{"compound": "wurtzite Al0.75Sc0.25N with Lu on 8.33% of the cation sites", "system": "stress-free, one quasi-random Al32Sc12Lu4N48 cell", "method": "r²SCAN+rVV10", "static dielectric tensor component ε11 = ε22 at constant strain (3 ∥ c)": 9.43, "κ33 (static, fixed strain)": 12.94}
{"compound": "wurtzite ZnO alloyed with Na and B at 4.17% and 4.17% of the cation sites, respectively", "system": "fully relaxed, single Zn44Na2B2O48 SQS", "method": "r²SCAN+rVV10", "remark": "not checked against measurements", "static dielectric tensor component ε11 = ε22 at constant strain (3 ∥ c)": 9.01, "κ33 (static, fixed strain)": 9.49}
{"compound": "wurtzite AlN doped with Mg on 12.5% of cation sites and charge-compensated by vacancies on 4.17% of the N sites", "system": "fully relaxed, single Al42Mg6N46 SQS", "method": "r²SCAN+rVV10", "static dielectric tensor component ε11 = ε22 at constant strain (3 ∥ c)": 8.09, "κ33 (static, fixed strain)": 9.73}
{"compound": "wz-AlN with a cation-site Sc concentration of 33.3%", "system": "(0001) film, +3% biaxial strain, one Al32Sc16N48 SQS", "method": "r²SCAN+rVV10", "remark": "not checked against measurements", "static dielectric tensor component ε11 = ε22 at constant strain (3 ∥ c)": 9.89, "κ33 (static, fixed strain)": 16.32}
{"compound": "wurtzite AlN with Ca on 25% of the cation sites and Hf on 25% of the cation sites", "system": "stress-free, one quasi-random Al24Ca12Hf12N48 cell", "method": "HSE06", "static dielectric tensor component ε11 = ε22 at constant strain (3 ∥ c)": 10.23, "κ33 (static, fixed strain)": 14.26}
{"compound": "wz-GaN with a cation-site B concentration of 16.7%", "system": "(0001) film, -2% biaxial strain, one Ga40B8N48 SQS", "method": "r2SCAN", "remark": "not checked against measurements", "static dielectric tensor component ε11 = ε22 at constant strain (3 ∥ c)": 9.32, "κ33 (static, fixed strain)": 11.47}
{"compound": "wurtzite AlN alloyed with Zn and Si at 8.33% and 8.33% of the cation sites, respectively", "system": "(0001) film, 0% biaxial strain, one Al40Zn4Si4N48 SQS", "method": "r2SCAN", "remark": "not checked against measurements", "static dielectric tensor component ε11 = ε22 at constant strain (3 ∥ c)": 8.16, "κ33 (static, fixed strain)": 9.57}
{"compound": "wurtzite AlN with Mg on 16.7% of the cation sites and Hf on 16.7% of the cation sites", "system": "(0001) film at +1% biaxial strain, one quasi-random Al32Mg8Hf8N48 cell", "method": "LDA", "remark": "not checked against measurements", "static dielectric tensor component ε11 = ε22 at constant strain (3 ∥ c)": 9.41, "κ33 (static, fixed strain)": 13.40}
{"compound": "wurtzite GaN doped with Mg on 12.5% of cation sites and charge-compensated by vacancies on 4.17% of the N sites", "system": "fully relaxed, single Ga42Mg6N46 SQS", "method": "r2SCAN", "remark": "not checked against measurements", "static dielectric tensor component ε11 = ε22 at constant strain (3 ∥ c)": 9.93, "κ33 (static, fixed strain)": 11.08}
{"compound": "wurtzite Al0.67Sc0.33N with Ga on 8.33% of the cation sites", "system": "(0001) film at -1% biaxial strain, one quasi-random Al28Sc16Ga4N48 cell", "method": "r²SCAN+rVV10", "remark": "not checked against measurements", "static dielectric tensor component ε11 = ε22 at constant strain (3 ∥ c)": 9.47, "κ33 (static, fixed strain)": 12.32}
{"compound": "wurtzite Al0.75Sc0.25N with B on 8.33% of the cation sites", "system": "(0001) film at +1% biaxial strain, one quasi-random Al32Sc12B4N48 cell", "method": "r²SCAN+rVV10", "remark": "not checked against measurements", "static dielectric tensor component ε11 = ε22 at constant strain (3 ∥ c)": 9.79, "κ33 (static, fixed strain)": 12.71}
{"compound": "wz-AlN with a cation-site Y concentration of 8.33%", "system": "(0001) film, +3% biaxial strain, one Al44Y4N48 SQS", "method": "PBEsol", "remark": "not checked against measurements", "static dielectric tensor component ε11 = ε22 at constant strain (3 ∥ c)": 9.57, "κ33 (static, fixed strain)": 11.99}
{"compound": "wz-ZnO with a cation-site Be concentration of 25%", "system": "(0001) film, +2% biaxial strain, one Zn36Be12O48 SQS", "method": "PBEsol", "remark": "not checked against measurements", "static dielectric tensor component ε11 = ε22 at constant strain (3 ∥ c)": 9.95, "κ33 (static, fixed strain)": 10.79}
{"compound": "wurtzite GaN with Lu on 33.3% of the cation sites", "system": "(0001) film at +3% biaxial strain, one quasi-random Ga32Lu16N48 cell", "method": "r2SCAN", "remark": "not checked against measurements", "static dielectric tensor component ε11 = ε22 at constant strain (3 ∥ c)": 11.50, "κ33 (static, fixed strain)": 15.31}
{"compound": "wurtzite AlN with Sc on 16.7% of the cation sites, with the dopants filling adjacent basal planes in turn", "system": "stress-free, Al40Sc8N48 cell", "method": "r2SCAN", "static dielectric tensor component ε11 = ε22 at constant strain (3 ∥ c)": 8.81, "κ33 (static, fixed strain)": 10.07}
{"compound": "wurtzite GaN alloyed with Zn and Zr at 16.7% and 16.7% of the cation sites, respectively", "system": "(0001) film, +2% biaxial strain, one Ga32Zn8Zr8N48 SQS", "method": "r²SCAN+rVV10", "remark": "not checked against measurements", "static dielectric tensor component ε11 = ε22 at constant strain (3 ∥ c)": 11.87, "κ33 (static, fixed strain)": 16.46}
{"compound": "wurtzite AlN alloyed with Mg and Ta at 4.17% and 2.08% of the cation sites, respectively", "system": "fully relaxed, single Al45Mg2TaN48 SQS", "method": "HSE06", "static dielectric tensor component ε11 = ε22 at constant strain (3 ∥ c)": 7.93, "κ33 (static, fixed strain)": 9.59}
{"compound": "wz-Al0.83Sc0.17N with a cation-site Ga concentration of 33.3%", "system": "fully relaxed, single Al24Ga16Sc8N48 SQS", "method": "PBEsol", "static dielectric tensor component ε11 = ε22 at constant strain (3 ∥ c)": 9.77, "κ33 (static, fixed strain)": 11.76}
{"compound": "wurtzite Al0.75Sc0.25N with Ga on 25% of the cation sites", "system": "stress-free, one quasi-random Al24Sc12Ga12N48 cell", "method": "HSE06", "static dielectric tensor component ε11 = ε22 at constant strain (3 ∥ c)": 9.29, "κ33 (static, fixed strain)": 11.81}
{"compound": "wurtzite AlN with Zn on 12.5% of the cation sites and Sn on 12.5% of the cation sites", "system": "stress-free, one quasi-random Al36Zn6Sn6N48 cell", "method": "r2SCAN", "static dielectric tensor component ε11 = ε22 at constant strain (3 ∥ c)": 8.93, "κ33 (static, fixed strain)": 10.61}
{"compound": "B4 GaN with 2.08% cation deficiency and 2.08% nitrogen deficiency in the form of charge-compensating vacancies", "system": "fully relaxed Ga47N47 supercell", "method": "PBEsol", "remark": "the gap is narrow, which makes responses unsure", "static dielectric tensor component ε11 = ε22 at constant strain (3 ∥ c)": 10.56, "κ33 (static, fixed strain)": 11.73}
{"compound": "wurtzite Al0.67Sc0.33N with Ca on 8.33% of the cation sites and Si on 8.33% of the cation sites", "system": "stress-free, one quasi-random Al24Sc16Si4Ca4N48 cell", "method": "PBEsol", "static dielectric tensor component ε11 = ε22 at constant strain (3 ∥ c)": 10.66, "κ33 (static, fixed strain)": 15.06}
{"compound": "wz-AlN with a cation-site Y concentration of 50%", "system": "fully relaxed, single Al24Y24N48 SQS", "method": "r²SCAN+rVV10", "static dielectric tensor component ε11 = ε22 at constant strain (3 ∥ c)": 11.54, "κ33 (static, fixed strain)": 16.33}
{"compound": "wz-GaN with a cation-site In concentration of 16.7%", "system": "(0001) film, 0% biaxial strain, one Ga40In8N48 SQS", "method": "PBEsol", "remark": "not checked against measurements", "static dielectric tensor component ε11 = ε22 at constant strain (3 ∥ c)": 10.78, "κ33 (static, fixed strain)": 11.96}